Simulation summary

CaMg₂La (Fm3̄m, no. 225) by GGA-PBEsol -> second-order elastic constant C44 31.25 GPa, polycrystalline Poisson's ratio ν (Hill average) 0.246, speed of sound (longitudinal, polycrystalline) 4.312 km s⁻¹, polycrystalline shear wave velocity 2.504 km s⁻¹, Debye temperature from elastic wave velocities 266.0 K